PET-MAD-S 1.6 (machine-learned potential) gives tetragonal ZrTiZnGa (I-4m2, No. 119) (remark: without LO-TO splitting) a highest-frequency Γ mode without LO–TO splitting of 266 cm^-1.
DFT-PBEsol gives NbGaF6 (P312) (remark: without LO-TO splitting) a highest-frequency Γ mode without LO–TO splitting of 650 cm^-1.
vdW-DF3-opt1 gives Sr2ScAuO6 (Fm-3m) (remark: without LO-TO splitting) a highest-frequency Γ mode without LO–TO splitting of 791 cm^-1.
DFT (LDA) predicts that trigonal GaGeO3 (P-31m, No. 162) (remark: without LO-TO splitting) has a highest-frequency Γ mode without LO–TO splitting of 776 cm^-1.